When LuInO3 [Ibca] is calculated with HSE06, the computed least direct gap is 3.60 eV, the density is 8.27 g/cm³ and the energy above competing phases is 27 meV/atom. In experiments on LuInO3 (P63cm), the density is 8.3 g/cm³.

When 24R-silicon carbide [R3m] is calculated with Boltzmann equation in r²SCAN, the share of the lattice thermal conductivity that is tunnelling between modes at 300 K by the Boltzmann equation in r2SCAN is 0.00 %, the ratio of the best direction's lattice thermal conductivity to the worst's at 300 K by the Boltzmann equation in r2SCAN is 1.34, the lattice thermal conductivity in its worst direction at 300 K by the Boltzmann equation in r2SCAN is 307.12 W/(m K), the mean width of the phonons, as a share of their frequency, in r2SCAN at 300 K is 0.1 % and the mean lattice thermal conductivity in r2SCAN at 300 K is 377.23 W/(m K). In the lab, SiC (phase not stated) shows a thermal conductivity of 4.9 W/(cm K) (substrate).

We ran r2SCAN on Mg2ZrSn [Fm-3m] and found that its width of the hyperbolic range of photon energy is 0.00 eV, its chroma C* is 11, its lightness L* is 83, its redness a* is 4, its yellowness b* is 10 and its least plasma energy over polarisations is 5.01 eV.

We ran DD-r²SCANH with spin-orbit coupling on AgReO4 [I41/a] and found that its computed band gap is 4.33 eV.

We ran HSE06+D3 on ZnGa2GeN4 [Pmn21] and found that its volume is 11.1 Å³ per atom.

When CF-type monocalcium aluminate is calculated with Boltzmann equation in the hybrid HSE06, the share of the lattice thermal conductivity that is tunnelling between modes at 300 K by the Boltzmann equation in HSE06 is 5.86 %, the ratio of the lattice thermal conductivity in HSE06 at 300 K in the best direction to that in the worst is 2.32, the lattice thermal conductivity in HSE06 at 300 K in the worst direction is 9.26 W/(m K), the mean width of the phonons, as a share of their frequency, in HSE06 at 300 K is 1.1 % and the mean lattice thermal conductivity at 300 K by the Boltzmann equation in HSE06 is 13.60 W/(m K).

We ran r²SCAN, from the Fermi surface on Ti5Ir3 [P4/mmm] and found that its mean plasma frequency is 3.01 eV.

When ErPdIn [P-62m] is calculated with r2SCAN, the shear modulus is 33 GPa and the Young's modulus is 88 GPa.

We ran r2SCAN on Ti2ZnN [Cmcm] and found that its London penetration depth without defects in r2SCAN, with any correction for spin-orbit coupling is 77 nm, its coherence length without defects in r2SCAN, with any correction for spin-orbit coupling is 333 nm, its product of λ and the phonons' mean square energy in r2SCAN, with any correction for spin-orbit coupling is 541 meV² and its logarithmic mean energy of the phonons that couple in r2SCAN, with any correction for spin-orbit coupling is 24.1 meV.

When V2Cu [P2_1/m] (gap: HSE06, wavelength: 365, period: 100, width: 30, height: 150) is calculated with r²SCAN, with independent particles, the film's refractive index n at 365 nm is 2.82 and the film's extinction coefficient k at 365 nm is 3.49.

We ran Boltzmann equation in r²SCAN+rVV10 on chalcopyrite MgGeSb2 and found that its share of the lattice thermal conductivity that is tunnelling between modes at 300 K by the Boltzmann equation in r2SCAN is 1.08 %, its ratio of the best direction's lattice thermal conductivity to the worst's at 300 K by the Boltzmann equation in r2SCAN is 1.01, its lattice thermal conductivity in its worst direction at 300 K by the Boltzmann equation in r2SCAN is 8.02 W/(m K), its mean width of the phonons, as a share of their frequency, at 300 K by the Boltzmann equation in r2SCAN is 0.84 % and its mean lattice thermal conductivity at 300 K by the Boltzmann equation in r2SCAN is 8.05 W/(m K).

When DyMnO3 [Pnma] is calculated with r²SCAN+U (remark: 4f moments left out), the net moment is 0.80 μB per atom.

When B2 CaCd [Pm-3m] is calculated with r2SCAN, the shear modulus is 22 GPa and the Young's modulus is 54 GPa.

When LiInSi2O6 [C2/c] is calculated with HSE06, the energy of formation is -2.52 eV per atom.

When Co5Ni3Al18 [Cm] is calculated with r²SCAN, from the optical spectrum, the plasma energy of the free electrons is 3.42 eV.

When CdGaSbS [R3m] is calculated with HSE06, the computed band gap is 0.91 eV.

When Sc3Zn2Al [Cmmm] is calculated with PBEsol, the energy of formation is -0.42 eV per atom.

When SrV3O7 [Pmmn] (gap: own, wavelength: 589, thickness: 500) is calculated with r²SCAN+U with independent particles and r²SCAN+U's gap, at long wavelengths, the long-wave refractive index by independent particles is 2.07 and the long-wave birefringence by independent particles is 0.274.

When RhTh3Te2 [C2/m] is calculated with r²SCAN+rVV10, the shear modulus is 33 GPa and the Young's modulus is 86 GPa.

When CsTlMnCl4 [P4/nmm] is calculated with Slack's formula on r²SCAN+U+rVV10's elastic constants, the lattice thermal conductivity at 300 K by Slack's formula is 0.141 W/(m K).

We ran r²SCAN+rVV10 on Tl2SnTe5 [I4/mcm] and found that its bulk modulus is 27 GPa.

When Hf8C3N4 [C2/m] is calculated with r2SCAN, the net moment is 0.00 μB per atom.

When TiGe2O6 [P4_2/mnm] is calculated with HSEsol, the computed band gap is 3.27 eV.

When wurtzite-stannite copper cadmium germanium sulfide [Pmn2_1] is calculated with r²SCAN+D4, the density is 4.68 g/cm³ and the energy above competing phases is -3 meV/atom. Measurements on it find a density of 4.6 g/cm³ (orthorhombic, calculated from X-ray cell).